Calculated properties

Calculations on an O atom (bonded to 2 In and 2 Zn; 3.57 Å from the defect) at an O vacancy (charge 0; the missing O was bonded to 1 In, 1 Ga and 1 Zn; nearest metals Zn at 1.7 Å, In at 1.7 Å, Ga at 2.8 Å, In at 3.1 Å and Ga at 3.3 Å) in InGaZnO₄ in a low-density amorphous state at 5.24 g/cm³ with HSE06 on r2SCAN geometries (remark: such values missed their lab check; a learned potential made the glass) yield a C_Q (e²qQ/h) of ¹⁷O of 3.70 MHz.